DFT results

compound; symmetry; case; method; result; measured
rubidium magnesium phosphide (RbMg₄P₃); P4/mmm; -; r2SCAN+rVV10; "mass density 2.39 g/cm³; energy relative to competing phases 24 meV per atom; energy of cohesion 3.14 eV per atom"; -
Fe₅Ni₄ intermetallic; I4/mmm; -; r²SCAN; net magnetic moment μ 1.89 μB per atom; -
chalcopyrite ZnSiAs₂; I-42d; temperature: 300; HSE; "lattice contribution to the thermal conductivity at 300 K, maximum over all directions (Boltzmann transport, HSE06) 21.24 W m⁻¹ K⁻¹; Tr(κL)/3 of the isotope-pure crystal at 300 K from the phonon Boltzmann equation with HSE06 21.85 W m⁻¹ K⁻¹; Γ_4ph/Γ_total of heat-carrying modes (300 K, BTE, HSE06) 9.1 %; phonon MFP at 50% of cumulative κL at 300 K from the HSE06 Boltzmann transport equation 271.6 nm; lattice thermal conductivity along the a axis at 300 K from the Boltzmann transport equation with HSE06 21.24 W m⁻¹ K⁻¹; κL along b at 300 K (BTE, HSE06) 21.24 W m⁻¹ K⁻¹"; thermal conductivity 0.14 W/(cm K) (300 K)
neodymium tantalum oxide (NdTa₃O₉); P2₁/m; -; r2SCAN+rVV10; "shear elastic modulus 94 GPa; Young modulus 233 GPa"; -
CdCu₂SiTe₂Se₂; Fmm2; temperature: 600, bands: hse06, doping: 19; Boltzmann transport with scattering in proportion to the density of states (r2SCAN's bands fitted to HSE06's, with spin-orbit coupling); "Seebeck coefficient α at 600 K for 10¹⁹ cm⁻³ electron doping with relaxation time τ ∝ 1/DOS -165 uV/K; Seebeck coefficient at 600 K and a hole concentration of 10¹⁹ cm⁻³ (scattering rate proportional to the DOS) 243 uV/K"; -
barium silver oxide (Ba₆AgO₂); C2/m; -; HSE; E_form -1.10 eV per atom; -
TiMoAl₆ intermetallic; P4/mmm; -; r²SCAN; average volume per atom 15.1 A^3/atom; -
LaI₂Br; Cmcm; temperature: 300; Boltzmann equation in the hybrid HSE06+D3; "HSE06-BTE ⟨κl⟩ at 300 K 2.09 W m⁻¹ K⁻¹; lattice thermal conductivity along the least conductive direction at 300 K (BTE, HSE06) 0.87 W m⁻¹ K⁻¹; ratio of κL along the most conductive direction to that along the least conductive at 300 K (Boltzmann transport, HSE06) 3.18; mean relative phonon linewidth at 300 K (BTE, HSE06) 1.88 %; ratio of coherences' conductivity κC to total lattice thermal conductivity at 300 K (Boltzmann equation, HSE06) 4.56 %"; -
Co₃Sn₄ intermetallic; C2/m; -; r²SCAN; "energy width of the hyperbolic regime 0.00 eV; metric chroma (C*) 1; lightness L* 76; red–green coordinate a* 1; yellowness (b*) -1; smallest principal plasma frequency ħω_p 1.84 eV"; -
ZnSiSb₂; I-42d; -; HSE; theoretical electronic band gap 1.18 eV; -
Sc₃MnNi₈ intermetallic; R3m; -; r²SCAN; B0 158 GPa; -
sodium manganese chloride (NaMn₂Cl₆); C2/m; -; r²SCAN; "shear elastic modulus 12 GPa; Young modulus 31 GPa"; -
Cu₂GeTeS₂; Cc; -; r2SCAN+rVV10; E_form -0.26 eV per atom; -
GaCsS₂-mC16; -; -; AMSET without the carriers' screening of phonons (r2SCAN's bands fitted to HSE06's, with spin-orbit coupling); "μe (AMSET, 600 K) 6 cm²/(V s); (S²σ)_max (n-type, T = 600 K, AMSET) 5.4 μW/(cm K²); Seebeck coefficient calculated with AMSET at 600 K and an electron concentration of 10¹⁹ cm⁻³ -425 uV/K; maximum n-type thermoelectric figure of merit at 600 K for an assumed κL 0.27; electron mobility μe at 600 K along the second-highest-mobility axis (AMSET) 5 cm²/(V s); inverse electron lifetime due to polar phonons in the impurity-free crystal at 600 K 476.1 per ps"; -
manganese platinum oxide (MnPt₃O₆); Cmmm; -; r2SCAN+U; "max. atomic moment 4.29 Bohr magnetons; μ_0M_s 0.00 T; FM stabilisation energy against the most favourable competing order -13 meV per magnetic atom"; -
Rb2Cr2O7; C2/c; -; r²SCAN; "shear elastic modulus 9 GPa; Young modulus 24 GPa"; -